Computed values

HSE06 (partly with r2SCAN force constants) + T-matrix and Boltzmann transport run on 4H-SiC [P63mc], Y on C's site, 4H polytype, quasi-cubic (k) C site, charge +3, Y relaxed off the site, like an interstitial beside a vacancy, no free-carrier scattering, 1e20 defects/cm³ (remark: the same calculation in r2SCAN missed its lab check on dopants that give free carriers; the defect's scattering is probably a little low; from a small supercell, whose images affect the defect strongly) finished: avg. phonon-defect relaxation rate 1/τ_def (f = 2 THz) = 1.3 ns⁻¹, avg. phonon-defect relaxation rate 1/τ_def (f = 3 THz) = 16 ns⁻¹, avg. phonon-defect relaxation rate 1/τ_def (f = 4 THz) = 340 ns⁻¹, avg. phonon-defect relaxation rate 1/τ_def (f = 6 THz) = 210 ns⁻¹, avg. phonon-defect relaxation rate 1/τ_def (f = 8 THz) = 240 ns⁻¹, avg. phonon-defect relaxation rate 1/τ_def (f = 12 THz) = 250 ns⁻¹